transition-state theory on RPBE with r2SCAN+rVV10's prefactor gives a single Rh adatom on bare WC(0001), ending in W (remark: the same calculation in r2SCAN+rVV10 missed its lab check on barriers) a jump rate per path along the easiest diffusion direction at 25 °C of 74 s⁻¹, a jump rate per path along the easiest diffusion direction at 100 °C of 11000 s⁻¹, a jump rate per path along the easiest diffusion direction at 250 °C of 3.2e+06 s⁻¹ and a jump rate per path along the easiest diffusion direction at 400 °C of 7.6e+07 s⁻¹.
HSEsol predicts that the vacancy–H complex (V_In–Hᵢ) in monoclinic InGaZnO₄ (indium gallium zinc oxide) (space group P2/m, monoclinic) (cation-ordered cell, minimum-energy defect configuration for every charge state) (remark: the supercell may bias an open shell's anisotropy; not checked against measurements) has a strain derivative of the defect formation energy, dE_f/dε, for biaxial tension in the (001) plane, q = -1, EF at the VBM of 0 meV/% and a strain coefficient of the formation energy for uniaxial stress along [100], tension positive, charge state q = -1, EF = VBM of 27 meV/%.
LAK on r2SCAN geometries gives a Ga atom (bonded to 4 O; 3.53 Å from the defect) at interstitial H (charge +1; as a hydroxyl; nearest metals Ga at 2.4 Å, Zn at 2.6 Å, In at 2.6 Å, Ga at 3.1 Å and Ga at 3.5 Å) in non-crystalline In–Ga–Zn oxide with [In]:[Ga]:[Zn] = 1:1:4 (remark: such values missed their lab check; a learned potential made the glass) a C_Q(⁷¹Ga) of -15.7 MHz.
DD-PBE0 on HSE06 geometries gives As on Si's site next to C on Si's site in alpha-quartz SiO2 (space group P3221) (charge 0, spin 1/2, about C1 symmetry, nucleus: C with 4 O at 1.38 to 1.40 Å, part of the defect, 2.95 Å from the atom with the most spin) (remark: this charge is never the stable one) a carbon-13 contact hyperfine coupling of -12.5 MHz, a ¹³C anisotropic hyperfine parameter b (A∥ = a + 2b) of 1.97 MHz and a spin density integrated over the atom's Voronoi cell of -0.002 electrons.
ωB97X-D3(BJ) gives gaseous WCl4(NH2)⁻ (triplet, anion of: amidotetrachlorotungsten) a highest chlorine atomic spin population (Hirshfeld) of 0.11 and a net spin population on the amido moiety in the Hirshfeld scheme of 0.04.
scalar-relativistic ωB97M-V gives a pair of neutral Co and Re atoms in vacuum (lowest-energy electronic solution found, vs. two non-interacting atoms) (remark: not checked against measurements; lacks spin-orbit coupling, which matters here) a two-body interaction energy at 1 Å separation of 133.6 eV, a two-body interaction energy at 1.1 Å separation of 79.12 eV, a two-body interaction energy at 1.2 Å separation of 46.46 eV, a two-body interaction energy at 1.3 Å separation of 27.13 eV, a two-body interaction energy at 1.4 Å separation of 15.87 eV and a two-body interaction energy at 1.5 Å separation of 9.423 eV.
r2SCAN on HSE06 geometries predicts that the N–H complex (N_O–Hᵢ) in monoclinic ZrO₂ (space group P2₁/c, monoclinic) (charge +1, spin 1/2, on the O site with 3 Zr at a mean 2.09 Å, about C1 symmetry, nucleus: O with 3 Zr at 2.07 to 2.15 Å, 2.67 Å from the atom with the most spin) (remark: this charge is never the stable one) has a ¹⁷O NQCC of 0.69 MHz and a spin density integrated over the atom's Voronoi cell of 0.019 electrons.
B2GP-PLYP-D3(BJ)//ωB97X-D3(BJ) gives gaseous SnH3(NHMe) (name: trihydrido(methylamido)tin) (remark: not checked against measurements; the ion is at best metastable) an adiabatic electron affinity (EA_a) of -0.35 eV and a vertical detachment energy of the anion of 0.99 eV.
transition-state theory on optB88-vdW//r2SCAN+rVV10 gives trimethylaluminium adsorbed on a full inhibitor layer of bis(dimethylamino)dimethylsilane (bound by SiMe2(NMe2)2 → SiC6H17N2* + ½ H2; 1.9 per nm²), less one molecule per cell, on bare Ru(0001) (1.57 nm² cell, gas at 10 Pa) (remark: not checked against measurements; with estimated vibrations) a log10 θeq of the intact molecule at 250 °C, neglecting reactions of 0.0.
r2SCAN molecular dynamics gives one impact of a neutral 50 eV Ar atom on bare Si(100), with buckled dimers (p(2×2)) (incident along the normal, aimed at a point 0.1 Å from the middle of the widest gap between the top atoms, on a line that passes 2.00 Å from Si 1.4 Å below the top and 0.10 Å from Si 2.7 Å below the top, slab at 0 K, depths below the host's highest atom, negative above it) (remark: one trajectory, not a mean) a ΔPE at 651.4 fs of 10.14 eV.
RPBE//rev-vdW-DF2 gives SiFI₂* → SiI₂* + F* on the Si-terminated CoSi₂(111) surface an energy barrier for the surface reaction from the adsorbed initial state of 0.48 eV.
r2SCAN+rVV10 predicts that the etch step *Ga + *OH + HI(g) → *Ga-I + H2O(g) (HI turning OH into H2O) on GaAs(110), with one OH on each top Ga and one H on each top As (cell area 1.35 nm²) (remark: the saddle covers only a later part of the step; the surface is metastable, as it has a lower form) has a ΔZPE‡ (relative to the start of the reaction path) of 0.01 eV and a change in zero-point energy from the separated reactants to the transition state of 0.17 eV.